Compound, Space group, Case, Functional, Remark, Result, measured
FePtNi6, "Pmm2, #25", "+1.5% (001) biaxial strain, out-of-plane dimension fixed", DFT-PBEsol, -, "density of states within about 0.2 eV of the Fermi level 1.307 states/eV per atom; spin polarisation near the Fermi level -70.47 %; largest spin moment on one atom 2.898 μB; mean in-plane stress, positive in tension 7.139 GPa", -
Sn2PbSi, Pmm2, -0.75% biaxial strain in the (001) plane, PBEsol+D3(BJ), doubtful, density of states within about 0.2 eV of the Fermi level 0.134 states/eV per atom, -
PdPtNi2, "P4mm, #99", -, DFT-PBE, -, density of states within about 0.2 eV of the Fermi level 1.386 states/eV per atom; mean Fermi velocity 2.696 10⁵ m/s; spin polarisation near the Fermi level -57.50 %; largest spin moment on one atom 0.774 μB; Drude plasma energy (mean over directions) 5.877 eV; Drude plasma energy (in the basal plane) 6.205 eV, -
GePb3, "P-4m2, #115", -, DFT-PBEsol, -, density of states within about 0.2 eV of the Fermi level 0.321 states/eV per atom; mean Fermi velocity 6.020 10⁵ m/s, -
rock-salt ZrC, Fm-3m, at 5 GPa, DFT (LDA), -, density of states within about 0.2 eV of the Fermi level 0.150 states/eV per atom, -
Hf2Zr3N5, "I4/mmm, #139", using the Hf2Ti3N5 cell parameters, DFT-PBE, doubtful, density of states within about 0.2 eV of the Fermi level 0.279 states/eV per atom, -
AgCrF3, "I4/mcm, #140", antiferromagnetic order between adjacent (101) planes, DFT (LDA), -, density of states within about 0.2 eV of the Fermi level 0.318 states/eV per atom; spin polarisation near the Fermi level -66.89 %; largest spin moment on one atom 3.736 μB; energy relative to the ferromagnetic start 167.1 meV per Cr atom, -
fcc nickel, -, -, DFT (LDA), -, density of states within about 0.2 eV of the Fermi level 1.605 states/eV per atom; mean Fermi velocity 2.946 10⁵ m/s; spin polarisation near the Fermi level -79.16 %; shear modulus (Hill average) 114.8 GPa; Young's modulus (Hill average) 299.8 GPa; elastic constant C11 351.1 GPa, "shear modulus 76 GPa (typical value), Young's modulus 207 GPa, C11 251 GPa (298 K)"
TaWCo4, "F-43m, #216", -, DFT-PBEsol, -, density of states within about 0.2 eV of the Fermi level 1.631 states/eV per atom; spin polarisation near the Fermi level -17.39 %; largest spin moment on one atom 0.329 μB, -
NbSb2 (niobium diantimonide), "C2/m, #12", "-3.6% (010) biaxial strain, out-of-plane dimension fixed", DFT-PBE, -, "density of states within about 0.2 eV of the Fermi level 0.162 states/eV per atom; energy relative to the unstrained cell 53.37 meV/atom; mean in-plane stress, positive in tension -11.14 GPa", -
NiAs, P63/mmc, started as wurtzite, DFT-PBEsol, doubtful, density of states within about 0.2 eV of the Fermi level 0.768 states/eV per atom; mean Fermi velocity 5.086 10⁵ m/s, -
CoAgCu2, "C2/m, #12", "+3% (001) biaxial strain, out-of-plane dimension fixed", DFT (LDA), -, density of states within about 0.2 eV of the Fermi level 1.061 states/eV per atom; mean Fermi velocity 2.558 10⁵ m/s; spin polarisation near the Fermi level -68.15 %; largest spin moment on one atom 1.602 μB, -
Ti3Ir3Ge2Si, "P3, #143", using the Ti3Co3Ge2Si cell parameters, DFT-PBE, -, density of states within about 0.2 eV of the Fermi level 0.603 states/eV per atom, -
1T-chromium disulfide, -, -, DFT-r2SCAN, -, density of states within about 0.2 eV of the Fermi level 0.482 states/eV per atom; mean Fermi velocity 4.077 10⁵ m/s; spin polarisation near the Fermi level 67.12 %; largest spin moment on one atom 2.551 μB, -
MnPt3, "Pm-3m, #221", using the MnCo3 cell parameters, DFT-PBEsol, -, density of states within about 0.2 eV of the Fermi level 1.062 states/eV per atom; largest spin moment on one atom 0.000 μB, "unstrained MnPt3 (Cu3Au type, Pm-3m): ordered moment 3.6 μB (for Mn, 77 K, neutron diffraction and magnetization)"
Ni4GeSi3, "R3, #146", "(10-10) biaxial strain, ε = -0.75%", DFT (LDA), -, density of states within about 0.2 eV of the Fermi level 0.351 states/eV per atom, -
β-NiZn, Pm-3m, -, DFT (LDA), -, density of states within about 0.2 eV of the Fermi level 0.558 states/eV per atom; mean Fermi velocity 5.005 10⁵ m/s; elastic constant C11 180.4 GPa; elastic constant C12 195.3 GPa; elastic constant C44 130.1 GPa, -
CoVSe4, "Cmmm, #65", at p = 7.5 GPa, AM05, -, density of states within about 0.2 eV of the Fermi level 0.735 states/eV per atom, -
Hf3TiN4, "R-3m, #166", "+2.4% (10-10) biaxial strain, out-of-plane dimension fixed", PW91, -, density of states within about 0.2 eV of the Fermi level 0.352 states/eV per atom, -
In2O (indium suboxide), "Pn-3m, #224", -, DFT (LDA), -, density of states within about 0.2 eV of the Fermi level 0.518 states/eV per atom; elastic constant C11 82.47 GPa; elastic constant C12 54.91 GPa, -
Mo6PbSn, Pm-3, -, DFT-PBE, -, density of states within about 0.2 eV of the Fermi level 0.620 states/eV per atom, -
VFe2Al, Fm-3m, "-4.5% uniaxial strain along [001], other dimensions held", DFT (LDA), doubtful, density of states within about 0.2 eV of the Fermi level 0.118 states/eV per atom, -
MnVAsSb, "P3m1, #156", at p = 4 GPa, DFT-r2SCAN, -, density of states within about 0.2 eV of the Fermi level 0.529 states/eV per atom; mean Fermi velocity 2.879 10⁵ m/s; spin polarisation near the Fermi level 20.72 %; largest spin moment on one atom 3.145 μB, -
Ni2SiGe, "Pmc21, #26", -, DFT-PBEsol, -, density of states within about 0.2 eV of the Fermi level 0.255 states/eV per atom, -